First-principles data

According to HSE06, TlAuI₂ (I4/mcm) has a calculated band gap Eg of 2.45 eV.